Simulation summary

| formula | system | method | remark | binding energy of the Ru 3d5/2 photoemission line (zero at the Fermi level, calibrated using one measured line) [eV] | ΔBE(Ru 3d5/2) vs. the substrate peak [eV] | initial-state contribution to the Ru 3d5/2 core-level shift relative to the substrate peak [eV] | Ru 3d5/2 core-level shift from the substrate line (final-state part only) [eV] |
|---|---|---|---|---|---|---|---|
| adsorbate-free Ru(0001) | surface Ru atom (bonded to 9 Ru, and to 2 C of the adsorbate; 0.1 Å above the adsorbate-free surface's top heavy atom; one of 2 alike) beside intact adsorbed (benzene)(1,3-cyclohexadiene)ruthenium, adsorbate coverage of 0.99 per nm² | r2SCAN ΔSCF on r2SCAN+rVV10 geometries | its lab check passed, but had no case like this; partly dissociated, with a bond stretched by over 18% | 279.71 | -0.28 | -0.32 | 0.04 |